Simulation summary

With HSE, we obtain for Ni substituting for Al (3-fold site) in RhAl3 (space group P63/mmc) (1 in 24) (remark: doubtful) a substitution energy of 0.03 eV.